Simulation summary

Calculations on Ge_Si–Si_N in β-Si3N4 (charge +2, spin 1/2, on the N site with 3 Si at a mean 1.74 Å, about Cs symmetry, nucleus: Si with 3 N at 1.72 to 1.75 Å, 2.5 Å from the atom with the most spin, mean of 2 alike) with DD-PBE0 on HSE06 geometries (remark: the isotropic part lacks core polarization) yield an isotropic ²⁹Si hyperfine coupling a of -215 MHz and an axial ²⁹Si hyperfine coupling b (A∥ = a + 2b) of -21.2 MHz.

Calculations on Be on C's site in 4H-SiC [P63mc] (4H polytype, charge -1, spin 1/2, on the quasi-cubic site of C, about Cs symmetry, nucleus: Si with 4 C at 1.86 to 1.90 Å, 4.81 Å from the atom with the most spin, mean of 2 alike) with PBEsol on HSE06 geometries (remark: the isotropic part lacks core polarization) yield an isotropic ²⁹Si hyperfine coupling a of -8.52 MHz and an axial ²⁹Si hyperfine coupling b (A∥ = a + 2b) of -1.09 MHz.

Calculations on Ga on Si's site next to interstitial Mn in diamond cubic Si [Fd-3m] (charge 0, spin 2, about Cs symmetry, nucleus: Si with 4 Si at 2.33 to 2.42 Å and 1 Mn at 2.49 Å, 2.49 Å from the atom with the most spin, mean of 2 alike) with r2SCAN on HSE06 geometries (remark: the isotropic part lacks core polarization) yield an isotropic ²⁹Si hyperfine coupling a of 4.60 MHz and an axial ²⁹Si hyperfine coupling b (A∥ = a + 2b) of 1.25 MHz.

With HSE06, we obtain for a Hg_Si center in alpha-quartz SiO2 [No. 154] (charge -1, spin 1/2, about C2 symmetry, nucleus: Si with 4 O at 1.59 to 1.63 Å, 3.21 Å from the atom with the most spin, mean of 2 alike) (remark: the isotropic part lacks core polarization) an isotropic ²⁹Si hyperfine coupling a of 7.00 MHz and an axial ²⁹Si hyperfine coupling b (A∥ = a + 2b) of -0.72 MHz.

With DD-PBE0 on HSE06 geometries, we obtain for S_O–Si_Hf in monoclinic HfO2 (charge -1, spin 1/2, on the O site with 4 Hf at a mean 2.20 Å, about C1 symmetry, nucleus: Si with 3 O at 1.66 to 1.70 Å and 1 S at 2.26 Å, part of the defect and with the most spin) (remark: this charge is never the stable one; the isotropic part lacks core polarization) an isotropic ²⁹Si hyperfine coupling a of -1276 MHz and an axial ²⁹Si hyperfine coupling b (A∥ = a + 2b) of -38.2 MHz.

With r2SCAN on HSE06 geometries, we obtain for F_O–P_Si in sinoite (Si2N2O) (charge -1, spin 1/2, about C1 symmetry, nucleus: Si with 1 O at 1.64 Å and 3 N at 1.66 to 1.76 Å, 3.42 Å from the atom with the most spin, mean of 2 alike) (remark: this charge is never the stable one; the isotropic part lacks core polarization) an isotropic ²⁹Si hyperfine coupling a of -31.6 MHz and an axial ²⁹Si hyperfine coupling b (A∥ = a + 2b) of -3.00 MHz.

With DD-PBE0 on HSE06 geometries, we obtain for a vacancy of O next to interstitial H in ZrSiO4 [I41/amd] (charge 0, spin 1/2, about Cs symmetry, nucleus: Si with 1 H at 1.47 Å and 3 O at 1.61 to 1.62 Å, 3.2 Å from the atom with the most spin) (remark: this charge is never the stable one; the isotropic part lacks core polarization) an isotropic ²⁹Si hyperfine coupling a of -225 MHz and an axial ²⁹Si hyperfine coupling b (A∥ = a + 2b) of -5.87 MHz.